Computed values

Al5As4Sb in I-4 was studied in DFT (LDA), where its hole eff. mass (directional harmonic avg.) equals 0.214 m0.

C20H8N2S4 in P21 was studied in DFT (LDA), where its hole eff. mass (directional harmonic avg.) equals 4.145 m0.